First-principles data

Nb₃Ru₃SnGeSi₂ (Pm) by PBEsol → formation energy per atom -0.29 eV/atom
rock-salt ScAs (Fm-3m) by MACE-MPA-0 (machine-learned potential) → formation energy per atom -1.37 eV/atom [lab value: formation enthalpy -268 kJ/mol (298 K)]